Computed values

Compound; Space group; Theory; Remark; Result
Ti₂Mn₂Co₂GaAl; P-4m2, #115; r²SCAN; doubtful; "density of states within about 0.2 eV of the Fermi level 0.859 states/eV per atom; spin polarisation near the Fermi level -32.19 %; shear modulus (Hill average) 56.18 GPa; Young's modulus (Hill average) 146.5 GPa; elastic constant C11 229.4 GPa; elastic constant C12 31.87 GPa"
CdSn₂S₃; Cmmm, #65; r2SCAN+rVV10; -; "density of states within about 0.4 eV of the Fermi level 0.119 states/eV per atom; energy relative to the I4/mmm order 12.88 meV/atom"